DFT results

At the PBEsol level, Mg2Cd2ZnS5 in Imm2, No. 44 shows a heat of formation of -1.0 eV/atom.